First-principles data

Ca6TaO8 (Fm-3m) by r2SCAN => net spin moment (with spin-orbit coupling) 0.46 μB per formula unit
MgSi (P-1) by r2SCAN => energy of formation 0.00 eV per atom
SrSnSe2 (Cm) by r²SCAN+rVV10 => distance to the next valence band 2.13 eV
MgSnAsP (I212121) by r²SCAN+rVV10 shifted to the HSE06 gap => calculated onset above band gap 0.08 eV, onset of direct absorption at 10 per μm 2.54 eV, direct absorption at 589 nm 3.8 per μm, efficiency of an ideal solar cell 0.5 μm thick by direct absorption 25.6 %
NiPdCu4 (P4/mmm) by r2SCAN => states at the Fermi level per eV per atom of its element (Ni 3d) 0.72, states at the Fermi level per eV per atom of its element (Pd 4d) 0.22, states at the Fermi level per eV per atom of its element (Cu 3d) 0.11
BaMnF4 (I4/mcm) by r²SCAN+U => nearest neighbours (Mn–F) 2.05 Å, nearest neighbours (Ba–F) 2.65 Å
La6Au2In (Immm) by r2SCAN => states at the Fermi level per eV per atom of its element (La 5d) 1.31, states at the Fermi level per eV per atom of its element (La 4f) 0.14, states at the Fermi level per eV per atom of its element (Au 5d) 0.093, states at the Fermi level per eV per atom of its element (In 5s) 0.033, states at the Fermi level per eV per atom of its element (In 5p) 0.54
Y3Ga2 (P4/mbm) by r2SCAN => interband ε2 (0.5 eV) 49, interband ε2 (0.75 eV) 43, interband ε2 (1 eV) 40, interband ε2 (1.25 eV) 31, interband ε2 (1.5 eV) 29, interband ε2 (2 eV) 11